| compound | space group | method | result |
|---|---|---|---|
| C6H6BrCuNO4 | P2_1/c, No. 14 | r²SCAN+rVV10 | on-site magnetic moment m_Cu 0.66 μB; on-site magnetic moment m_Br 0.07 μB |
| LaScNi2Sn2 | P-3m1 | r2SCAN meta-GGA | DOS(EF) (with SOC) 0.41 per eV per atom |
| ZrRh5Ga4 | P4/mmm | r2SCAN meta-GGA | cell volume per atom 14.3 Å3/atom |
| SrNi6Si4 | P-6m2 | r2SCAN meta-GGA | mean Bader charge on strontium atoms 1.28 e; mean Bader charge on nickel atoms -0.30 e; mean Bader charge on silicon atoms 0.13 e |
| AsLa2N | P2/c, No. 13 | r²SCAN+rVV10 shifted to the HSE06 gap | n∞ 3.27; electronic part of the relative permittivity (εel) 10.7; RI at 589 nm 3.45; optical birefringence (λ → ∞) 0.215; birefringence Δn at 589 nm 0.550; direct absorption edge (α = 1 μm⁻¹) 0.79 eV |
| TaIrCu | Imm2 | r2SCAN meta-GGA | size of the Cu NMR quadrupolar coupling CQ 3.06 MHz; position of the highest-frequency peak in the copper NQR spectrum 1.53 MHz |
| spinel CrFeO4Zn | Imma, No. 74 | r²SCAN+U | me* along a 1.1 m₀; effective electron mass in the b direction 3.5 m₀; electron effective mass along c 44 m₀ |
| intermetallic Co2AgAl3 | P4/mmm, No. 123 | r2SCAN meta-GGA | cell volume per atom 13.0 Å3/atom |
| C16H28CuN2O10S4 | P-1, No. 2 | r²SCAN+rVV10 | depth of the other spin channel's band edge below the valence band maximum 1.53 eV; opposite-spin conduction band edge above the CBM 0.00 eV |
| Cr2CoRh | I4/mmm | r2SCAN meta-GGA | ρ × λ (worst axis) 11.3 ×10⁻¹⁶ Ω m² |
| cesium mercury iodide Cs2HgI4 | P2_1/m, No. 11 | r²SCAN+rVV10 | electron occupation of the 5p subshell per cesium atom 6.0; occupied Cs 5p band center relative to the valence band maximum -7.56 eV; electron occupation of the 5d subshell per mercury atom 10; occupied Hg 5d band center relative to the valence band maximum -6.15 eV; electron occupation of the 5p subshell per iodine atom 5.6; occupied I 5p band center relative to the valence band maximum -1.23 eV |
| intermetallic PtCu3Zn | C2/m, No. 12 | r2SCAN meta-GGA | electronic density of states at the Fermi level N(EF) 0.31 per eV per atom |
| scandium zirconium oxide Sc2ZrO | P6_3/mmc, No. 194 | r2SCAN meta-GGA | C11 206 GPa; C12 60.3 GPa; C13 52.4 GPa; C33 211 GPa; C44 50.5 GPa |
| intermetallic La6Mg23Ru | Fm-3m, No. 225 | r2SCAN meta-GGA | Fermi-level DOS projected onto La 5d orbitals (per eV per La atom) 1.46; Fermi-level DOS projected onto La 4f orbitals (per eV per La atom) 0.11; Fermi-level DOS projected onto Ru 4d orbitals (per eV per Ru atom) 0.30 |
| NaCaBiF6 | P3 | r2SCAN meta-GGA | electron effective mass 0.94 m₀ |
| C12H12AgCuN3O7 | P-1, No. 2 | r²SCAN+rVV10 | electron mass 2° off the a-axis 35 m₀ |
| Ba2RhAg | P21/m | r2SCAN meta-GGA | average QTAIM atomic volume of Ba 30.4 Å³; average QTAIM atomic volume of Rh 33.2 Å³; average QTAIM atomic volume of Ag 31.9 Å³ |
| barium scandium aluminum oxide Ba7Sc6Al2O19 | P6_3/mmc, No. 194 | r2SCAN meta-GGA | electron occupation of the 2p subshell per oxygen atom 5.2; occupied O 2p band center relative to the valence band maximum -1.71 eV |
| intermetallic Fr2SnBi2 | Ibam, No. 72 | r²SCAN+rVV10 | size of the Bi NMR quadrupolar coupling CQ 842 MHz; position of the highest-frequency peak in the bismuth NQR spectrum 138 MHz |
| Na2NiHfO4 | P2/m | r²SCAN+U | ΔEf -2.46 eV atom⁻¹ |
| BaNiSi | Cmce | r2SCAN meta-GGA | Drude plasma energy ħΩ_p 2.92 eV; vF,rms 3.18 ×10⁵ m/s; figure of merit ρ0λ 19.5 ×10⁻¹⁶ Ω m²; minimum unscreened plasma frequency 1.74 eV; largest principal plasma frequency 3.40 eV; figure of merit ρλ along the optimal transport axis 14.7 ×10⁻¹⁶ Ω m² |
| intermetallic Pd8GaBi2 | C2/m, No. 12 | r2SCAN meta-GGA | 450 nm reflectance 54 %; 550 nm reflectance 59 %; 633 nm reflectance 62 %; 650 nm reflectance 62 % |
| Ca5Al2Sb6 | Pbam | r²SCAN+rVV10 shifted to the HSE06 gap | n∞ 3.41; electronic part of the relative permittivity (εel) 11.6; RI at 589 nm 3.96; optical birefringence (λ → ∞) 0.369; birefringence Δn at 589 nm 0.050; direct absorption edge (α = 1 μm⁻¹) 1.07 eV |
| Ge2NSr2Tc2 | C2/m, No. 12 | r2SCAN meta-GGA | cell volume per atom 20.3 Å3/atom |